Q: What does DFT-PBE give for the Ti2GaAl(110) surface (Pmmm) (4.6 Å thick film)?
A: The mean distance to the nearest neighbour is 2.750 Å, the distance between the film's outermost nuclei is 2.476 Å and the shortest distance between two atoms is 2.694 Å.

Task: estimate the DFT-PBEsol result for the (010) surface of BaSrCuO3 (Imm2) (6.0 Å film).
Answer: mean distance to the nearest neighbour 2.128 Å, distance between the film's outermost nuclei 3.973 Å and shortest distance between two atoms 1.878 Å

Q: What does DFT-r2SCAN give for the hafnium nickel tin half-Heusler(110) surface (10.8 Å thick film)?
A: The mean distance to the nearest neighbour is 2.565 Å, the distance between the film's outermost nuclei is 8.889 Å and the shortest distance between two atoms is 2.490 Å.

Task: estimate the DFT-PBEsol result for the (11-20) surface of In2AlP2As (P3m1) (8.2 Å film).
Answer: mean distance to the nearest neighbour 2.455 Å, distance between the film's outermost nuclei 7.055 Å and shortest distance between two atoms 2.354 Å

Task: estimate the DFT-PBEsol result for the Pd2GeSi(100) surface (Pmn2_1) (3.5 Å thick film).
Answer: mean distance to the nearest neighbour 2.330 Å, distance between the film's outermost nuclei 2.382 Å and shortest distance between two atoms 2.273 Å

Q: What does DFT-PBE give for the BaNi2P2(100) surface (I4/mmm) (4.0 Å thick film)?
A: The mean distance to the nearest neighbour is 2.355 Å, the distance between the film's outermost nuclei is 2.802 Å and the shortest distance between two atoms is 2.167 Å.

Task: estimate the DFT-PBEsol result for the BaSeS3(001) surface (P2_1/m) (20.4 Å thick film).
Answer: mean distance to the nearest neighbour 2.405 Å, distance between the film's outermost nuclei 18.67 Å and shortest distance between two atoms 2.178 Å

Task: estimate the DFT-PBEsol result for the (11-20) surface of Sr2N (R-3m) (5.7 Å film).
Answer: mean distance to the nearest neighbour 2.366 Å, distance between the film's outermost nuclei 3.797 Å and shortest distance between two atoms 2.308 Å

Task: estimate the r2SCAN+rVV10 result for a freestanding sheet of thallium(I) oxide (R-3m) (1-layer).
Answer: mean distance to the nearest neighbour 2.523 Å, height between the outermost atoms 3.048 Å and lattice constant a 3.482 Å

Q: What does PBE+D3(BJ) give for a freestanding sheet of β-indium monoselenide (2 monolayers)?
A: The mean distance to the nearest neighbour is 2.655 Å, the height between the outermost atoms is 13.77 Å and the mean spacing of the layers is 8.391 Å.

Task: estimate the DFT-PBEsol result for the Mg2Cl3Br(11-20) surface (P-6m2) (6.5 Å thick film).
Answer: mean distance to the nearest neighbour 2.415 Å, distance between the film's outermost nuclei 5.696 Å and shortest distance between two atoms 2.314 Å

Q: What does DFT-PBEsol give for the MgZnO2(11-20) surface (R3m) (4.9 Å thick film)?
A: The mean distance to the nearest neighbour is 1.887 Å, the distance between the film's outermost nuclei is 3.236 Å and the shortest distance between two atoms is 1.843 Å.

Q: What does DFT-r2SCAN give for the (11-20) surface of Rb2PtC2 (P-3m1) (8.2 Å film)?
A: The mean distance to the nearest neighbour is 2.089 Å, the distance between the film's outermost nuclei is 5.312 Å and the shortest distance between two atoms is 1.269 Å.

Q: What does DFT-PBEsol give for the rock-salt hafnium carbide(001) surface (4.6 Å thick film)?
A: The mean distance to the nearest neighbour is 2.204 Å, the distance between the film's outermost nuclei is 2.230 Å and the shortest distance between two atoms is 2.204 Å.

Q: What does DFT-PBEsol give for a (110) film of RuIr (about 8 Å thick ({100} on the underlying cubic axes), with Ni for the outermost Ir)?
A: The mean distance to the nearest neighbour is 2.508 Å, the height between the outermost atoms is 5.414 Å and the distance from a replaced site to the nearest atom of the rest of the film is 2.483 Å.

Q: What does DFT-PBE give for the Mg2ZnO3(001) surface (Immm) (18.1 Å thick film)?
A: The mean distance to the nearest neighbour is 2.089 Å, the distance between the film's outermost nuclei is 16.65 Å and the shortest distance between two atoms is 2.010 Å.

Task: estimate the DFT-PBEsol result for the CaIn2(11-20) surface (P6_3/mmc) (9.7 Å thick film).
Answer: mean distance to the nearest neighbour 3.035 Å, distance between the film's outermost nuclei 7.780 Å and shortest distance between two atoms 2.917 Å

Task: estimate the DFT-PBE result for the L10 titanium aluminide(110) surface (12.0 Å thick film).
Answer: mean distance to the nearest neighbour 2.802 Å, distance between the film's outermost nuclei 9.960 Å and shortest distance between two atoms 2.791 Å

Task: estimate the DFT-PBEsol result for the (100) surface of CoNiCu (Imm2) (3.7 Å film).
Answer: mean distance to the nearest neighbour 2.324 Å, distance between the film's outermost nuclei 2.451 Å and shortest distance between two atoms 2.123 Å

Task: estimate the DFT-PBE result for the Cu3Au-type ZrIr3(111) surface (6.9 Å thick film).
Answer: mean distance to the nearest neighbour 2.752 Å, distance between the film's outermost nuclei 4.567 Å and shortest distance between two atoms 2.739 Å

Q: What does DFT-PBE give for the gray arsenic(11-20) surface (R-3m) (13.3 Å thick film)?
A: The mean distance to the nearest neighbour is 2.456 Å, the distance between the film's outermost nuclei is 11.18 Å and the shortest distance between two atoms is 2.394 Å.

Task: estimate the DFT-r2SCAN result for the antifluorite sodium selenide(110) surface (Fm-3m) (14.5 Å thick film).
Answer: mean distance to the nearest neighbour 2.887 Å, distance between the film's outermost nuclei 11.83 Å and shortest distance between two atoms 2.848 Å

Task: estimate the DFT-PBEsol result for the Ru2GeSi(010) surface (Pmn2_1) (11.7 Å thick film).
Answer: mean distance to the nearest neighbour 2.441 Å, distance between the film's outermost nuclei 10.80 Å and shortest distance between two atoms 2.404 Å

Task: estimate the DFT-PBEsol result for the lithium hexafluorohafnate(10-10) surface (P-31m) (17.2 Å thick film).
Answer: mean distance to the nearest neighbour 1.976 Å, distance between the film's outermost nuclei 15.75 Å and shortest distance between two atoms 1.875 Å

Q: What does DFT-PBEsol give for the TiNiGe2(100) surface (Pmn2_1) (5.8 Å thick film)?
A: The mean distance to the nearest neighbour is 2.477 Å, the distance between the film's outermost nuclei is 4.313 Å and the shortest distance between two atoms is 2.344 Å.

Q: What does DFT-PBE give for the wolframite-type magnesium tungstate(010) surface (11.5 Å thick film)?
A: The mean distance to the nearest neighbour is 1.870 Å, the distance between the film's outermost nuclei is 10.13 Å and the shortest distance between two atoms is 1.791 Å.

Task: estimate the DFT-PBEsol result for the Mg5Pb(10-10) surface (P-62m) (19.3 Å thick film).
Answer: mean distance to the nearest neighbour 3.140 Å, distance between the film's outermost nuclei 17.59 Å and shortest distance between two atoms 3.042 Å

Task: estimate the DFT-PBE result for the (100) surface of BiInO3 (Pnma) (9.1 Å film).
Answer: mean distance to the nearest neighbour 2.155 Å, distance between the film's outermost nuclei 7.967 Å and shortest distance between two atoms 2.096 Å

Task: estimate the DFT (LDA) result for the (001) surface of CaMoO4 (I41/a) (8.3 Å film).
Answer: mean distance to the nearest neighbour 1.858 Å, distance between the film's outermost nuclei 7.314 Å and shortest distance between two atoms 1.742 Å

Q: What does DFT-PBEsol give for a (10-10)-oriented film of TaNbC2 (about 8 Å thick, with phosphorus in place of the outermost carbon)?
A: The mean distance to the nearest neighbour is 2.246 Å, the height between the outermost atoms is 8.125 Å and the distance from a replaced site to the nearest atom of the rest of the film is 2.539 Å.

Q: What does DFT-PBEsol give for the NiAs-type vanadium phosphide(10-10) surface (8.0 Å thick film)?
A: The mean distance to the nearest neighbour is 2.321 Å, the distance between the film's outermost nuclei is 7.160 Å and the shortest distance between two atoms is 2.279 Å.

Q: What does DFT-PBE give for the ZnSiSb2(11-20) surface (P3m1) (4.3 Å thick film)?
A: The mean distance to the nearest neighbour is 2.539 Å, the distance between the film's outermost nuclei is 3.147 Å and the shortest distance between two atoms is 2.513 Å.